Simulation summary

| crystal | system | functional | remark | lattice contribution to the thermal conductivity at 200 K [W/m·K] | lattice contribution to the thermal conductivity at 400 K [W/m·K] | lattice contribution to the thermal conductivity at 600 K [W/m·K] |
|---|---|---|---|---|---|---|
| 3C-CSi | iron incorporated on the silicon sublattice, 1 × 10^20 defects per cm^3, each with charge +2 and 2 unpaired electrons, no phonon scattering by free carriers | HSE06 (partly with r2SCAN force constants) + T-matrix and Boltzmann transport | the same calculation in r2SCAN missed its lab check on dopants that give free carriers; the defect's scattering is probably a little low; leaves out scattering by the defect's spin or reorientation; may not be converged in the phonon mesh; from a small supercell, whose images affect the defect strongly | 383 | 198 | 139 |